Simulation summary

Formula	Space group	Functional	Result
LaZrGe	I4/mmm, #139	r2SCAN meta-GGA	Drude plasma frequency 2.90 eV; Fermi velocity vF (rms) 3.69 ×10⁵ m/s; product of resistivity and mean free path 23.4 ×10⁻¹⁶ Ω m²; ωp,min 1.68 eV; ħω_p (max) 3.34 eV; resistivity–mean free path product along the best axis 17.5 ×10⁻¹⁶ Ω m²
YIr2Al3	P6/mmm	r2SCAN meta-GGA	Drude plasma frequency 4.68 eV; Fermi velocity vF (rms) 5.99 ×10⁵ m/s; product of resistivity and mean free path 15.7 ×10⁻¹⁶ Ω m²; ωp,min 3.30 eV; ħω_p (max) 6.63 eV; resistivity–mean free path product along the best axis 9.07 ×10⁻¹⁶ Ω m²
Zr₃Ta₃FeGa₂	P6̄2m, #189	r2SCAN meta-GGA	Drude plasma frequency 4.02 eV; Fermi velocity vF (rms) 4.11 ×10⁵ m/s; product of resistivity and mean free path 13.0 ×10⁻¹⁶ Ω m²; ωp,min 2.13 eV; ħω_p (max) 6.28 eV; resistivity–mean free path product along the best axis 5.60 ×10⁻¹⁶ Ω m²
Hf2TiAgC	P4/mmm	r2SCAN meta-GGA	Drude plasma frequency 3.11 eV; Fermi velocity vF (rms) 3.96 ×10⁵ m/s; product of resistivity and mean free path 21.1 ×10⁻¹⁶ Ω m²
Nb₄Ni₂In₅	P2/m, #10	r2SCAN meta-GGA	Drude plasma frequency 2.50 eV; Fermi velocity vF (rms) 3.08 ×10⁵ m/s; product of resistivity and mean free path 25.7 ×10⁻¹⁶ Ω m²; ωp,min 2.30 eV; ħω_p (max) 2.71 eV; resistivity–mean free path product along the best axis 22.1 ×10⁻¹⁶ Ω m²
ScFe₂BP	I4mm, #107	r2SCAN meta-GGA	Drude plasma frequency 3.77 eV; Fermi velocity vF (rms) 3.98 ×10⁵ m/s; product of resistivity and mean free path 15.5 ×10⁻¹⁶ Ω m²; ωp,min 3.34 eV; ħω_p (max) 4.51 eV; resistivity–mean free path product along the best axis 13.2 ×10⁻¹⁶ Ω m²
MgHfAgIn	P4mm, #99	r2SCAN meta-GGA	Drude plasma frequency 4.59 eV; Fermi velocity vF (rms) 5.65 ×10⁵ m/s; product of resistivity and mean free path 13.9 ×10⁻¹⁶ Ω m²; ωp,min 4.43 eV; ħω_p (max) 4.90 eV; resistivity–mean free path product along the best axis 13.1 ×10⁻¹⁶ Ω m²
Ti₃NbS₆	R3̄, #148	r2SCAN meta-GGA	Drude plasma frequency 1.76 eV; Fermi velocity vF (rms) 2.15 ×10⁵ m/s; product of resistivity and mean free path 37.4 ×10⁻¹⁶ Ω m²; ωp,min 1.02 eV; ħω_p (max) 2.03 eV; resistivity–mean free path product along the best axis 29.2 ×10⁻¹⁶ Ω m²
BaSr2AlO	P4/mmm	r2SCAN+rVV10	Drude plasma frequency 1.64 eV; Fermi velocity vF (rms) 2.45 ×10⁵ m/s; product of resistivity and mean free path 51.7 ×10⁻¹⁶ Ω m²; ωp,min 1.46 eV; ħω_p (max) 1.94 eV; resistivity–mean free path product along the best axis 38.4 ×10⁻¹⁶ Ω m²
AgIn₂Te₄	I4̄, #82	r2SCAN+rVV10	Drude plasma frequency 2.65 eV; Fermi velocity vF (rms) 3.88 ×10⁵ m/s; product of resistivity and mean free path 28.5 ×10⁻¹⁶ Ω m²; ωp,min 2.59 eV; ħω_p (max) 2.77 eV; resistivity–mean free path product along the best axis 27.1 ×10⁻¹⁶ Ω m²
BaInGe	P6₃/mmc, #194	r2SCAN meta-GGA	Drude plasma frequency 2.49 eV; Fermi velocity vF (rms) 3.97 ×10⁵ m/s; product of resistivity and mean free path 33.7 ×10⁻¹⁶ Ω m²; ωp,min 2.33 eV; ħω_p (max) 2.78 eV; resistivity–mean free path product along the best axis 30.0 ×10⁻¹⁶ Ω m²
ScMgRuPt	F4̄3m, #216	r2SCAN meta-GGA	Drude plasma frequency 6.26 eV; Fermi velocity vF (rms) 7.01 ×10⁵ m/s; product of resistivity and mean free path 9.08 ×10⁻¹⁶ Ω m²